Simulation summary

crystal; functional; piezoelectric stress coefficient e_33 maximized over crystal orientation [C/m2]; largest longitudinal piezoelectric charge coefficient [pC/N]; maximum piezoelectric strain constant in shear [pC/N]; magnitude of the hydrostatic piezoelectric coefficient d_h [pC/N]; maximum g_33 over all directions [mV m/N]; highest thickness coupling coefficient k_t² [%]
gamma-gallium(II) selenide; r2SCAN+rVV10 and r2SCAN; 0.16; 2.3; 4.4; 0.8; 26.0; 0.3